Calculated properties

With rev-vdW-DF2//r2SCAN+rVV10, we obtain for the reaction O-H* + TiCl4 → O-TiCl3* + HCl (first ligand exchange) on Ge(100)-(2×1), with one OH and one H on each dimer, and every OH on the same side of the row (1.28 nm² cell) (remark: r2SCAN+rVV10 missed its lab check on barriers) an activation barrier (from the adsorbed state) of 0.69 eV, a transition-state energy (relative to the separated reactants) of -0.36 eV, a reverse barrier (from the adsorbed products) of 0.35 eV and an overall barrier (largest rise from any state to a later one, desorption included) of 0.69 eV.
Calculations on vacancy-mediated migration of Sc in hexagonal vanadium nitride (P-6m2, no. 187) (on V's site, paired with a vacancy of V) with optB86b-vdW on r2SCAN geometries (remark: not checked against measurements; a structure wasn't relaxed in its final electronic state) yield a solute-vacancy binding energy (positive if they attract) of 0.66 eV.
Calculations on the reaction in water of the HF2⁻ anion with the silicon nitride model compound Si(OH)3-NH2 to break the Si–N bond (no further explicit waters, etchant at 1 mol/L, associative path) with ωB97M-V/C-PCM//B3LYP-D4 (remark: this method missed its lab check; with so few waters the barrier may be far off; ωB97M-V's Si-N barriers are far below those from measured etch rates) yield a Gibbs energy barrier at 25 °C (largest rise from the reactants or any minimum reached first) of 52.5 kJ/mol and a log10 of the Eyring rate per bond in s⁻¹ (25 °C, 1 mol/L of etchant) of 3.6.
Calculations on a pair made of Zn replacing Al and Li replacing Al in w-aluminum nitride (charge 0, spin 3/2, about Cs symmetry, nucleus: Al with 4 N at 1.86 to 1.89 Å, 3.82 Å from the atom with the most spin, mean of 2 alike) with PBEsol on HSE06 geometries yield a quadrupole coupling eQVzz/h of ²⁷Al of 2.24 MHz and a net spin on the atom (in its Voronoi cell) of 0.004 electrons.
With optB88-vdW//rev-vdW-DF2, we obtain for the reaction 2 Ni(dmap)2(g) + SiH2I2(g) → Ni2Si(s) + 2 Hdmap(g) + 2 CH3N(CH3)CH2C(CH3)O(g) + H2(g) + I2(g) (Hdmap: 1-dimethylamino-2-propanol, dmap: 1-dimethylamino-2-propoxide) (remark: this method missed its lab check, putting depositions too far uphill) an electronic reaction energy of 0.27 eV, a reaction free energy with each gas at 1 bar (200 °C) of -2.77 eV, a reaction free energy with each gas at 1 bar (300 °C) of -3.35 eV and a reaction free energy with each gas at 1 bar (400 °C) of -3.94 eV.
Calculations on a pair made of B replacing Ga and As replacing N in wurtzite gallium nitride (charge +1, spin 1/2, about Cs symmetry, nucleus: N with 1 B at 1.57 Å and 3 Ga at 2.01 to 2.06 Å, 2.87 Å from the atom with the most spin, mean of 3 alike) with r2SCAN on HSE06 geometries yield a quadrupole coupling eQVzz/h of ¹⁴N of -0.91 MHz and a net spin on the atom (in its Voronoi cell) of 0.088 electrons.
Calculations on the transfer of one hydrogen atom from HCOOH* to the surface, leaving HCOO*, on Rh(211) initially covered with 1.7 Cp rings/nm² (1.78 nm² cell) with r2SCAN+rVV10//rev-vdW-DF2 (remark: not checked against measurements; the search may have missed a lower arrangement of the layer; the slab's lower magnetic state isn't used) yield a reaction energy (each species adsorbed separately) of -1.08 eV.
With transition-state theory with Eckart tunneling on r2SCAN-D4//ωB97X-D3(BJ), we obtain for the gas-phase ligand exchange Ti(CH3)CpCl2 + Al(CH3)3 → Ti(CH3)2CpCl + Al(CH3)2Cl (remark: not checked against measurements; overstated, as the saddle lies below the reactants) a log10 of the rate constant in cm³ molecule⁻¹ s⁻¹ (100 °C, high-pressure limit) of -17.2, a log10 of the rate constant in cm³ molecule⁻¹ s⁻¹ (200 °C, high-pressure limit) of -16.9, a log10 of the rate constant in cm³ molecule⁻¹ s⁻¹ (300 °C, high-pressure limit) of -16.6 and a log10 of the rate constant in cm³ molecule⁻¹ s⁻¹ (400 °C, high-pressure limit) of -16.4.
Calculations on the abstraction transition state of SiH(CH3)3(g) + Cl(g) → SiH(CH2)(CH3)2(g) + HCl(g) (doublet path) with ωB97X-D3(BJ) yield a C-H distance (breaking bond) of 1.39 Å, a C-H Mayer bond order (breaking bond) of 0.41, a Cl-H distance (forming bond) of 1.47 Å and a Cl-H Mayer bond order (forming bond) of 0.60.
With r2SCAN on HSE06 geometries, we obtain for Br replacing O in m-hafnia (charge +2, spin 1/2, on the O site with 3 Hf at a mean 2.08 Å, about C1 symmetry, nucleus: O with 3 Hf at 2.08 to 2.14 Å, 5.29 Å from the atom with the most spin) (remark: this charge is never the stable one) a quadrupole coupling eQVzz/h of ¹⁷O of 2.06 MHz and a net spin on the atom (in its Voronoi cell) of 0.028 electrons.
Calculations on the band of the antisymmetric Si-Cl stretch of Cl bonded to Si (2 modes per cell) at the reacting site after the step SiHCl3(g) → SiCl3* + H* (at the two atoms of one dimer (bare Ge and bare Ge)) on clean Si(001)-2×1 (2.4 nm² cell) with DFT-PBEsol (remark: not checked against measurements; the product may have lower forms; rough, from few k-points) yield an infrared intensity (per cell, summed over both in-plane directions) of 280 km/mol.
With G0W0@ωB97X-D3(BJ)//ωB97X-D3(BJ), we obtain for gaseous IrCp(chd) (name: (1,3-cyclohexadiene)(cyclopentadienyl)iridium) (remark: not checked against measurements) a binding energy of occupied level 19 (counted from the highest, with levels of like energy grouped) of 19.6 eV, a binding energy of occupied level 20 (counted from the highest, with levels of like energy grouped) of 22.7 eV, a binding energy of occupied level 21 (counted from the highest, with levels of like energy grouped) of 23.5 eV, a binding energy of occupied level 22 (counted from the highest, with levels of like energy grouped) of 25.9 eV and a binding energy of occupied level 23 (counted from the highest, with levels of like energy grouped) of 27.2 eV.
With transition-state theory on HSE06-D3(BJ)//r2SCAN+rVV10 with a ωB97M-V cluster correction, we obtain for the reaction O-AlEt2* + H2O2 → O-AlEt(OOH)* + C2H6 (co-reactant's ligand exchange; following O-H* + AlEt3 → O-AlEt2* + C2H6; the grafted Al is bonded to one O and one OH of the surface) on (101) face of α-cristobalite (SiO2) bearing 4.9 single silanols (≡Si–OH) per square nanometre (1.63 nm² cell) (remark: r2SCAN+rVV10 missed its lab check on barriers) a log10 of the rate of crossing the barrier in s⁻¹ (from the gas at 1 Torr, per free site, 100 °C) of -0.1, a log10 of the rate of crossing the barrier in s⁻¹ (from the gas at 1 Torr, per free site, 200 °C) of -0.1, a log10 of the rate of crossing the barrier in s⁻¹ (from the gas at 1 Torr, per free site, 300 °C) of 0.0, a log10 of the rate of crossing the barrier in s⁻¹ (from the gas at 1 Torr, per free site, 400 °C) of 0.1, a log10 of the rate constant of crossing the barrier in s⁻¹ (from the adsorbed state, 100 °C) of 1.3 and a log10 of the rate constant of crossing the barrier in s⁻¹ (from the adsorbed state, 200 °C) of 3.7.
Calculations on the reaction OH* + aniline → NHPh* + H2O (surface group's replacement) on hydroxylated hexagonal La2O3(0001), with 10.0 OH per nm² (1.20 nm² cell) with RPBE//r2SCAN+rVV10 (remark: not checked against measurements; a higher saddle may lie on the way; a more strongly bound state lies off this path; the barrier may be largely the molecule's release from another site; the product isn't quite the equation's; the saddle covers only part of the step; the saddle may be that of another motion) yield an activation barrier (from the adsorbed state) of 1.04 eV and an overall barrier (largest rise from any state to a later one, desorption included) of 1.20 eV.
With HSE06 on r2SCAN geometries, we obtain for an In atom (bonded to 4 O; to 5 O without the defect; 2.21 Å from the defect) at an O vacancy (charge +2; the missing O was bonded to 1 In, 1 Ga and 1 Zn; nearest metals Ga at 2.1 Å, Zn at 2.1 Å, In at 2.2 Å, Ga at 3.1 Å and Ga at 3.3 Å) in amorphous In-Ga-Zn oxide (In:Ga:Zn = 3:2:1) (remark: such values missed their lab check, which had only other elements; a learned potential made the glass; the sign means little, as η is near 1) a quadrupole coupling C_Q of ¹¹⁵In of 193 MHz.
Calculations on a Zn atom (in C2H5Zn; bonded to C, and to 2 O and Ga of the surface) of reacted ZnEt2 (split into C2H5Zn (on Ga and O) and C2H5 (on Ga)) on clean (010) surface of β-Ga2O3 (coverage 0.73 per nm²) with r2SCAN on r2SCAN+rVV10 geometries (remark: the surface is metastable, as it has a lower form; other products may be lower) yield a Bader charge of Zn (ground state) of 1.08 e, a Bader charge of Zn (with the core hole, counting its charge) of 1.62 e and an adsorbate's gain of Bader electrons with the core hole (which overstates the charge transfer) of 0.27.